NH2 precursor or reactant on a dried a-SiO2 film surface with strained, exposed Si and 1.4 free OH/nm², non-dissociative adsorption, θ = 0.69 nm⁻²; r2SCAN+rVV10 (remark: one small patch, and a learned potential made the glass; the surface is metastable, as it has a lower form); slab deformation energy 1.00 eV; deformation energy of the adsorbate 0.06 eV; adsorbate-slab interaction energy, excluding deformation energies -2.56 eV; adsorption energy contribution from nonlocal vdW correlation -0.11 eV; adsorption ΔZPE 0.18 eV; highest harmonic vibrational frequency of the adsorbate 3618 cm^-1